When orthorhombic Ti2PtPdSi2 (Pmn21) (under uniaxial strain of +1.2% in the [001] direction) is calculated with DFT-PBE, the energy relative to the unstrained cell is 1.644 meV/atom and the uniaxial stress, positive in tension is 2.985 GPa.
When a sheet of CuF2 is calculated with DFT-HSE06, the ionization potential is 9.81 eV.
When rhombohedral NiAg (R-3m) is calculated with DFT-PBEsol, the formation energy is 0.27 eV/atom.
We ran DFT-PBEsol on monoclinic HfNb2TiC4 (C2/m) ((001) biaxial strain, ε_∥ = +2.4%, ε_⊥ = 0) and found that its density of states within about 0.2 eV of the Fermi level is 0.336 states/eV per atom, its energy relative to the unstrained cell is 26.01 meV/atom and its mean in-plane stress, positive in tension is 15.31 GPa.